First-principles data

hydroxylated monoclinic ZrO2(-111), with 4.5 bridging OH per nm², carrying the product of O-H* + MoCp2H2 → O-MoH2(C5H5)* + CpH, H2 adsorbed, surface cell area 1.33 nm², p = 10 Pa
functional: transition-state theory on optB88-vdW//r2SCAN+rVV10
remark: not checked against measurements
log10 of the equilibrium fractional coverage by the intact molecule, ignoring reactions (250 °C): -8.0

a-Al2O3 (7.2 OH/nm²), diethylzinc adsorbed on a full inhibitor layer of (dimethylamino)trimethylsilane (bound by SiMe3(NMe2) + H* → SiC3H9* + C2H7N; 2.7 per nm²), less one molecule per cell,, surface cell area 1.11 nm², p = 10 Pa
functional: transition-state theory on optB88-vdW//r2SCAN+rVV10
remark: not checked against measurements; one patch of a glass that a learned potential made; the slab has a lower form; with estimated vibrations
log10 of the equilibrium fractional coverage by the intact molecule, ignoring reactions (250 °C): -2.1

clean (0001) surface of ruthenium, (tert-butylimido)tris(dimethylamido)tantalum adsorbed on a full inhibitor layer of butanethiol (bound by BuSH → C4H9S* + ½ H2; 5.7 per nm²), less one molecule per cell,, surface cell area 1.57 nm², p = 10 Pa
functional: transition-state theory on r2SCAN+rVV10
remark: not checked against measurements; with estimated vibrations
log10 of the equilibrium fractional coverage by the intact molecule, ignoring reactions (250 °C): -9.3

clean (110) surface of tungsten, dichlorobis(cyclopentadienyl)hafnium adsorbed on a full inhibitor layer of aniline (bound by aniline → C6H6N* + ½ H2; 2.7 per nm²), less one molecule per cell,, surface cell area 1.48 nm², p = 10 Pa
functional: transition-state theory on optB88-vdW//r2SCAN+rVV10
remark: not checked against measurements; with estimated vibrations
log10 of the equilibrium fractional coverage by the intact molecule, ignoring reactions (250 °C): -3.3

a-Si3N4 slab terminated by NH2 (4.3 nm⁻²) and NH (4.3 nm⁻²), tetrakis(dimethylamido)hafnium adsorbed on a full inhibitor layer of octylphosphonic acid (bound by OctPO3H2 + NH2* → PC8H18O3* + NH3; 4.3 per nm²), less one molecule per cell,, surface cell area 1.16 nm², p = 10 Pa
functional: transition-state theory on HSE06-D3(BJ)//r2SCAN+rVV10
remark: not checked against measurements; one patch of a glass that a learned potential made; the reference layer relaxed to a lower form; the slab has a lower form; with estimated vibrations
log10 of the equilibrium fractional coverage by the intact molecule, ignoring reactions (250 °C): -9.7

clean (111) surface of copper, bis(ethylcyclopentadienyl)ruthenium adsorbed on a full inhibitor layer of butanoic acid (bound by nPrCOOH → C4H7O2* + ½ H2; 6.1 per nm²), less one molecule per cell,, surface cell area 1.48 nm², p = 10 Pa
functional: transition-state theory on optB88-vdW//r2SCAN+rVV10
remark: not checked against measurements; the inhibitors move aside, over an unknown barrier; with estimated vibrations
log10 of the equilibrium fractional coverage by the intact molecule, ignoring reactions (250 °C): -8.0

amorphous HfO2 with 6.7 OH per nm², HfCl4 adsorbed on a full inhibitor layer of hexafluoroacetylacetone (enol) (bound by Hhfac + OH* → C5HO2F6* + H2O; 2.5 per nm²), less one molecule per cell,, 1.19 nm² cell, gas at 10 Pa
functional: transition-state theory on optB88-vdW//r2SCAN+rVV10
remark: not checked against measurements; one patch of a glass that a learned potential made; the reference layer relaxed to a lower form; with estimated vibrations
log10 of the equilibrium fractional coverage by the intact molecule, ignoring reactions (250 °C): -0.1

clean (110) surface of tantalum, HfCl4 adsorbed on a full inhibitor layer of aniline (bound by aniline → C6H6N* + ½ H2; 2.4 per nm²), surface cell area 1.23 nm², p = 10 Pa
functional: transition-state theory on r2SCAN+rVV10
remark: not checked against measurements; with estimated vibrations
log10 of the equilibrium fractional coverage by the intact molecule, ignoring reactions (250 °C): -4.8

OH-terminated wurtzite ZnO(0001) with a bridging hydroxyl density of 5.6 nm⁻², MoO2Cl2 adsorbed on a full inhibitor layer of (dimethylamino)trimethylsilane (bound by SiMe3(NMe2) + H* → SiC3H9* + C2H7N; 2.8 per nm²), less one molecule per cell,, surface cell area 1.44 nm², p = 10 Pa
functional: transition-state theory on optB88-vdW//r2SCAN+rVV10
remark: not checked against measurements; the polar slab has an unscreened field; with estimated vibrations
log10 of the equilibrium fractional coverage by the intact molecule, ignoring reactions (400 °C): 0.0

a-SiO2 (4.1 OH/nm²), HfCl4 adsorbed on a full inhibitor layer of phenylphosphonic acid (bound by PhPO3H2 + OH* → PC6H6O3* + H2O; 3.4 per nm²), surface cell area 1.45 nm², p = 10 Pa
functional: transition-state theory on ωB97M-V//r2SCAN+rVV10
remark: not checked against measurements; one patch of a glass that a learned potential made; the slab has a lower form; with estimated vibrations
log10 of the equilibrium fractional coverage by the intact molecule, ignoring reactions (250 °C): 0.0

amorphous TiO2 with 4.1 OH per nm², carrying the product of O-H* + Mo(NMe2)4 → O-Mo(NMe2)3* + HNMe2, H2 adsorbed, 1.46 nm² cell, gas at 10 Pa
functional: transition-state theory on HSE06-D3(BJ)//r2SCAN+rVV10
remark: not checked against measurements; one patch of a glass that a learned potential made; the precursor's own reaction is doubtful
log10 of the equilibrium fractional coverage by the intact molecule, ignoring reactions (250 °C): -7.4

Si(100)-(2×1), with one H on each dimer atom, carrying the product of Ru(dmbd)(CO)3 → Ru(dmbd)(CO)2* + CO, H2 adsorbed, 1.18 nm² cell, gas at 10 Pa
functional: transition-state theory on ωB97M-V//r2SCAN+rVV10
remark: not checked against measurements
log10 of the equilibrium fractional coverage by the intact molecule, ignoring reactions (250 °C): -7.2